Simulation summary

r²SCAN gives Ca2Pd3Ge2 (space group C2/m) a plasma frequency of 3.40 eV, a rms Fermi velocity of 5.87 ×10⁵ m/s, a resistivity times mean free path of 26.8 ×10⁻¹⁶ Ω m², a lowest plasma frequency of 1.17 eV, a highest plasma frequency of 5.10 eV and a resistivity times mean free path along best axis of 12.2 ×10⁻¹⁶ Ω m².
r²SCAN predicts that trigonal BaCuTeO6 (space group P312) has a mean electron effective mass of 5.60 electron masses.
r²SCAN predicts that hexagonal BaPt4Ga6 (space group P-6m2) has a shear modulus of 43.5 GPa, a Young's modulus of 117 GPa, a Poisson ratio of 0.35, a density of 11.3 g/cm³, a hydrostatic bulk modulus of 126 GPa and a universal anisotropy index of 0.36.
r²SCAN predicts that hexagonal Y3IrAl3Si2 (space group P-62m) has an electrons per atom (filled shells, Y 4d) of 2.2, a band centre from the Fermi level (filled shells, Y 4d) of -2.83 eV, an electrons per atom (filled shells, Ir 5d) of 8.1, a band centre from the Fermi level (filled shells, Ir 5d) of -3.21 eV, an electrons per atom (filled shells, Al 3p) of 2.2 and a band centre from the Fermi level (filled shells, Al 3p) of -3.75 eV.